O vacancy defect near the interface of an amorphous SiO2 film with a β-Ga2O3(-201) substrate, 1.7 Å into the β-Ga2O3 layer from interface 1, site with 3 gallium neighbours | TASK (remark: one site in one model; a metastable level in HSE06; the same calculation in HSE06 missed its lab check) | ε(+1/0) − E_VBM(β-Ga2O3) 2.37 eV
carbon substituting for oxygen together with added hydrogen near the amorphous Al2O3/amorphous InGaZn4O7 interface, 0.3 angstroms inside the Al2O3 (amorphous) from interface 1 | TASK (remark: one site in one model; shallow levels aren't counted; the passivant doesn't stay bonded at the defect; a nearby site is lower; a lower state of another sort isn't counted; includes a wider rearrangement of the stack) | equilibrium charge state for EF = E_VBM of a-InGaZn4O7 7 e | stable charge state with the Fermi level at the conduction band minimum of a-InGaZn4O7 -1 e
cleavage of the Al–Sb bond by HCl in water for the Al(OH)2(H2O)-SbH2 cluster model of AlSb, pathway with the new ligand coordinating to the metal first, 3 additional explicit waters, preformed etchant complex at 1 mol/L | ωB97M-V/SMD//B3LYP-D4 (remark: this method missed its lab check; includes the metal's uptake of water; the metal may hold too few waters) | electronic energy of the pre-reaction complex with respect to the separated reactants -102.0 kJ/mol | ΔE(TS2, Al–Sb cleavage) relative to separated reactants -68.9 kJ/mol | electronic energy of the second intermediate relative to the separated reactants (with the bond broken and a new group other than water on the metal) -104.4 kJ/mol | electronic energy of the hydrogen-transfer transition state (TS3) referenced to the infinitely separated reactants -77.8 kJ/mol
indium gallium zinc oxide in R3m, Ba(In) defect, ordered model, q = -1, n_def = 1×10²⁰ cm⁻³, T = 300 K, BTE-RTA without phonon-carrier scattering | r²SCAN + T-matrix and Boltzmann transport (remark: this method missed its lab check on dopants that give free carriers; the defect's scattering is probably a little low; the real, disordered material conducts heat much less well) | ν at 50% cumulative κL 1.7 THz | phonon mean free path (MFP) at which cumulative κ reaches 50% of the total 170 nm
C diffusion along the Cu(111)/Si-terminated 3C-SiC(111) coincidence interface, surface cell ratio 13:9, misorientation 13.9°, ε1 = -1.4% and ε2 = -1.4% in SiC | PBEsol (remark: the same calculation in r2SCAN missed its lab check; an idealized interface) | substitutional C energy relative to the most stable C site there 0.35 eV | relative stability of the C interstitial (energy above the lowest-energy C state there) 0.00 eV
clean GaAs(110) surface, reaction AsH3(g) → AsH2* + H* (dissociative adsorption; AsH2 goes to the Ga atom and H to the P atom) at two bonded surface atoms (bare Ga and bare P), 1.35 nm² simulation cell | transition-state theory on HSE06-D3(BJ)//r²SCAN+rVV10 (remark: r2SCAN+rVV10 missed its lab check on barriers; the saddle may be that of another motion) | lg(r/s⁻¹) per free surface site, gas → TS, 1 Torr, 400 °C 0.5 | lg(r/s⁻¹) per free surface site, gas → TS, 1 Torr, 550 °C 0.8 | lg(r/s⁻¹) per free surface site, gas → TS, 1 Torr, 700 °C 1.0 | log10(k/s⁻¹) from an intermediate at 400 °C 4.3 | log10(k/s⁻¹) from an intermediate at 550 °C 5.7 | log10(k/s⁻¹) from an intermediate at 700 °C 6.7
RuO2 in P42/mnm, interstitial B, under 1 bar each of B2H6 and H2, if no compound forms | RPBE on rescaled r²SCAN geometries (remark: not checked against measurements; run without spin, though r2SCAN would give the crystal moments; beyond the dilute limit, so only a formal value) | log10 of the boron solubility (atoms per host atom) at 100 °C 27.6 | log10 of the boron solubility (atoms per host atom) at 400 °C 17.4 | log10 of the boron solubility (atoms per host atom) at 800 °C 12.7
clean GaN(10-10) surface, ordered monolayer of the sulfonic acid C4H10O3S (R-SO3H → RSO3* + H*, R = butyl, H* on a surface anion), grafting density 4.06 molecules/nm², 2 per simulation cell | rev-vdW-DF2 (remark: this kind of calculation missed its lab check; such tilts were far too large) | average tilt of the tails away from the perpendicular to the surface 31 deg
hydroxylated α-cristobalite SiO2(101) (single silanols, 4.9 OH/nm²), band of the Si-O stretch of OH bonded to Si (mixed with the rock of CH3 bonded to C; motion of the slab's own bonds; the higher in wavenumber of 2 such; 2 modes per cell) at the reacting site after the step O-SiMe3* + ZnEt2 → O-ZnEt* + SiMe3Et (earlier: SiMe3(NMe2) binds at O-H and loses NMe2 as HNMe2), slab model with a cell area of 1.6 nm² | rev-vdW-DF2 (remark: such values missed their lab check in r2SCAN+rVV10; the product may have lower forms) | intensity-weighted mean harmonic frequency 913 cm^-1
amorphous La2Hf2O7, reaction La-O + HCl → La-Cl + H-O of one molecule with one La-O bond, at one 2.41 Å bond picked for a low transition state and for a low product, with the attacked La bonded to 6 O, and the leaving O to 1 Hf and 2 La at angles of 86° and 117° to the bond | r²SCAN on r²SCAN+rVV10 geometries (remark: the same calculation in r2SCAN+rVV10 missed its lab check on reaction energies; a learned potential made the glass; other bonds change too; the search is unsure in glasses with a metal; the molecule falls apart with no barrier; the attacked bond doesn't fully break; the energy may include a settling of the glass) | energy of the product minus that of the free molecule plus the empty glass -1.99 eV
sapphire (aluminum oxide), Ta(i) defect, charge -1, spin 1, about C1 symmetry, nucleus: Ta with 5 O at 2.14 to 2.23 Å and 2 Al at 2.34 Å, part of the defect and with the most spin | DD-PBE0 on HSE06 geometries (remark: this charge is never the stable one; the ground state is unsure) | spin density integrated over the atom's Voronoi cell 1.238 electrons
beta-gallium(III) oxide in C2/m, Hf(Ga)-V(Ga) pair, charge 0, spin 1, on the Ga site with 4 O at a mean 1.84 Å and the Ga site with 4 O at a mean 1.84 Å, about C2h symmetry | HSE06 | total spin-up minus spin-down population of the Ga atoms -0.03 electrons | total spin-up minus spin-down population of the Hf atoms 0.00 electrons | total spin-up minus spin-down population of the O atoms 2.03 electrons
tantalum nitride in Fm-3m, unsupported (111) film with a thickness of 2.92 nm, made, 23 atomic layers, Ta-terminated on both sides, T = 300 K, transport along [1-21] | PBEsol on rescaled r²SCAN geometries (remark: not checked against measurements) | ballistic conductance normalised to width 35.0 G₀/nm | Sharvin conductance per unit cross section GSh/A 0.932 ×10¹⁵ S/m² | specific ballistic conductance (G/A) divided by its bulk value 0.556 | conductivity ratio σ/σ_bulk assuming equal, constant relaxation times 0.387
4H-SiC in P63mc, interstitial Rh, 4H polytype, charge +1, spin 1, about C3v symmetry, nucleus: C with 4 Si at 1.87 to 1.99 Å and 1 Rh at 2.32 Å, 2.32 Å from the atom with the most spin, mean of 3 alike | r²SCAN on HSE06 geometries (remark: the ground state is unsure; in a test radical the isotropic part was over 25% off the all-electron value) | ¹³C Fermi contact term a 29.8 MHz | b(¹³C) (where A∥ = a + 2b) 4.88 MHz
CH3CH(CH3)OH* decomposition to CH3C(CH3)OH* + H* over Ir(111) in the presence of coadsorbed ethylcyclopentadienyl (EtCp) at 1.9 nm⁻², periodic surface cell of 1.61 square nanometres | RPBE//rev-vdW-DF2 (remark: any barrier to entering the layer is left out) | ETS relative to the gas-phase reactant 1.08 eV
amorphous HfO2 with a surface OH density of 6.7 nm⁻², surface Hf atom (bonded to 6 O, and to N of the adsorbate; 3.1 Å below the adsorbate-free surface's top heavy atom; one of 2 alike) beside intact adsorbed NH, θ = 0.84 nm⁻² | PBEsol ΔSCF on r²SCAN+rVV10 geometries (remark: its lab check passed, but had no case like this; one small patch, and a learned potential made the glass; its calibration, in a metal, may not carry over; a bond of the surface opens; less sure for a transition metal in a compound) | EB(Hf 4f7/2) (adsorbate-free surface E_vac = 0, calibrated to one experimental line) 20.22 eV